DFT results

compound & system & functional & remark & in-plane infrared intensity I_x + I_y per cell [km/mol] \\
\hline
α-cristobalite SiO2(101) with 4.9 single silanols per nm² & band of the O-H stretch of OH bonded to Hf and Si (one mode per cell) at the reacting site after the step Hf-O-H* + SiH(NMe2)3 → Hf-O-SiH(NMe2)2* + HNMe2 (earlier: HfCl4 binds at O-H and loses Cl as HCl, then H2O replaces the grafted group's Cl with OH, releasing HCl (three times)), 1.6 nm² cell & DFT (PBEsol) & not checked against measurements; the product may have lower forms; rough, from few k-points & 160 \\